Simulation summary

compound, symmetry, method, E_form [eV/atom], lab value
Li3 Lu1 P2, P-3m1, DFT (r2SCAN), -1.12, -
CoO2, I4/m, r2SCAN+rVV10, -1.13, -
Au1 O3 P1, R32, DFT (PBE), -1.38, -
K2 O7 Te2, Imma, DFT (r2SCAN), -1.36, -
anti-ReO3 cuprous nitride, -, DFT (r2SCAN), 0.24, formation enthalpy 17.7 kcal/mol
Co4 F11, P1, DFT (r2SCAN), -2.13, -
B6 Ce2 Ni21, Fm-3m, DFT (r2SCAN), -0.31, -
O9 V8, P-1, r2SCAN+U, -2.24, -
Cr4 Ge2 O9, C2/m, r2SCAN+U, -2.12, -
I4 Li1 Th1, P-1, r2SCAN+rVV10, -1.35, -
Be2 Co1 Ge1 Ti1, I4/mmm, DFT (r2SCAN), -0.34, -
Ag2 B2 Hf1 O6, C2/m, r2SCAN+rVV10, -2.25, -